DFT results

According to r2SCAN+rVV10, orthorhombic AsBePSi (I212121, #24) (spin polarisation off) has a ρ_calc of 3.36 g/cm³ and a cohesive energy of the solid of 4.20 eV per atom. According to r2SCAN+U, triclinic As2Co2O5 (P-1, #2) has a ρ_calc of 4.76 g/cm³. At the r2SCAN meta-GGA level, rhombohedral BiO3Sr (R3, #146) shows a ρ_calc of 6.97 g/cm³, a decomposition energy ΔEd (compound minus competing phases) of 39 meV per atom and a cohesive energy of the solid of 4.48 eV per atom. At the r2SCAN meta-GGA level, Sc4SeS5 (C2/m) shows a ρ_calc of 3.14 g/cm³, a decomposition energy ΔEd (compound minus competing phases) of 95 meV per atom and a cohesive energy of the solid of 5.41 eV per atom. At the r2SCAN+rVV10 level, tetragonal ordered AgGa0.5Al0.5S2 (I-4, #82) shows a ρ_calc of 4.34 g/cm³, a decomposition energy ΔEd (compound minus competing phases) of 1 meV per atom and a cohesive energy of the solid of 3.94 eV per atom. When Co3C (Pnma) is measured, the density is 8.098 g/cm³ (X-ray). At the r2SCAN meta-GGA level, cementite-type tricobalt carbide shows a ρ_calc of 8.69 g/cm³, a decomposition energy ΔEd (compound minus competing phases) of 234 meV per atom, a cohesive energy of the solid of 5.21 eV per atom and a DOS at the Fermi level of 0.82 per eV per atom. According to vdW-DF-cx, orthorhombic silicon monoselenide (SiSe) (Cmc21, #36) has a ρ_calc of 3.73 g/cm³ and a decomposition energy ΔEd (compound minus competing phases) of 39 meV per atom. According to r2SCAN+rVV10, orthorhombic AgInSe3Zn (C2221, #20) has a ρ_calc of 5.65 g/cm³, a decomposition energy ΔEd (compound minus competing phases) of 15 meV per atom and a cohesive energy of the solid of 3.19 eV per atom. According to r2SCAN meta-GGA, Ba5Ga6O14 (Cmc21) has a ρ_calc of 5.45 g/cm³, a decomposition energy ΔEd (compound minus competing phases) of 42 meV per atom and a cohesive energy of the solid of 5.18 eV per atom. At the r2SCAN+rVV10 level, Rb2CuTaTe4 (Fddd) shows a ρ_calc of 5.31 g/cm³, a decomposition energy ΔEd (compound minus competing phases) of 2 meV per atom and a cohesive energy of the solid of 3.77 eV per atom. According to r2SCAN+U, monoclinic InO9V3 (C2/c, #15) has a ρ_calc of 3.14 g/cm³ and a decomposition energy ΔEd (compound minus competing phases) of 3 meV per atom. According to r2SCAN+rVV10, tetragonal CaCdSe2 (P4/nmm, #129) has a ρ_calc of 5.32 g/cm³, a decomposition energy ΔEd (compound minus competing phases) of 46 meV per atom and a cohesive energy of the solid of 3.72 eV per atom.